Simulation summary

Q: What does PBEsol+DMFT give for neutral V$_\text{Co}$ in XA-type Fe$_2$CoSi (32 atoms/cell)?
A: The maximum long-time d-shell magnetic moment in the paramagnetic phase is 2.406 μB and the maximum short-time (τ = 0) d-shell moment is 2.659 μB.

Q: What does PBEsol+DMFT give for neutral V$_\text{Pt}$ (next to 2 Cr, 8 Pt and 2 Sb) in CrPt$_6$Sb [P4/mmm] (32 atoms/cell)?
A: The maximum long-time d-shell magnetic moment in the paramagnetic phase is 3.841 μB and the maximum short-time (τ = 0) d-shell moment is 4.010 μB.

Q: What does PBEsol+DMFT give for Rh$_6$In$_3$B$_2$Sn$_2$ [P$\bar{6}$2m]?
A: The maximum long-time d-shell magnetic moment in the paramagnetic phase is 0.048 μB and the maximum short-time (τ = 0) d-shell moment is 1.192 μB.

Task: estimate the PBEsol+DMFT result for the L21 MnCo$_2$Al(110) surface (8.0 Å slab).
Answer: maximum long-time d-shell magnetic moment in the paramagnetic phase 3.493 μB and maximum short-time (τ = 0) d-shell moment 3.664 μB